crystal & symmetry & system & method & remark & E_f [eV atom⁻¹] \\
\hline
ordered In₀.₂₅Ga₀.₂₅Al₀.₅N & Aem2, No. 39 & - & DFT-LDA & doubtful: it includes the strain energy of another functional's geometry & -1.09 \\
HfCo₂PdSi₄ (hafnium cobalt palladium silicide) & Pm, No. 6 & - & GGA-PBEsol & doubtful: it includes the strain energy of another functional's geometry & -0.49 \\
Cu₂InScO₄ (copper indium scandium oxide) & C2/m, No. 12 & - & GGA-PBE & - & -1.71 \\
SiGe & P63/mmc & - & GGA-PBE & - & 0.35 \\
NbInS₂ (niobium indium sulfide) & P-6m2, No. 187 & - & GGA-PBE & - & -0.92 \\
MgBeSe₄ (magnesium beryllium selenide) & P2₁/c, No. 14 & - & GGA-PBE & - & -0.53 \\
Ta₄Ge₃ (tantalum germanide) & R3m, No. 160 & - & PET-OMAD-S (machine-learned potential) & - & -0.01 \\
In₂GaP₂As & P-3m1, No. 164 & - & PET-MAD-S 1.6 (machine-learned potential) & - & -0.06 \\
ThRu2Ge2 & I4/mmm & - & PET-OMat-S (machine-learned potential) & - & -0.67 \\
BiTiO₃ (bismuth titanium oxide) & R3m, No. 160 & - & r2SCAN meta-GGA & doubtful: it includes the strain energy of another functional's geometry & -2.18 \\
WCoNi₂Si₈ (tungsten cobalt nickel silicide) & P4mm, No. 99 & - & PET-OMat-S (machine-learned potential) & - & -0.26 \\
ZnAl2SiO6 & P-3m1 & - & PBE+D3(BJ) & - & -2.38 \\
SnSiS2F2 & Pmn21 & - & DFT-LDA & - & -1.49 \\
CuSnO₂ (copper tin oxide) & P4mm, No. 99 & - & DFT-LDA & - & -0.92 \\
Mn₂Al₂PbSi (manganese aluminum lead silicide) & P4mm, No. 99 & magnetic ordering: ferromagnetic & DFT-LDA & - & 0.02 \\
IrPtNi₆Si₈ (iridium platinum nickel silicide) & Pm, No. 6 & - & GGA-PBEsol & - & -0.62 \\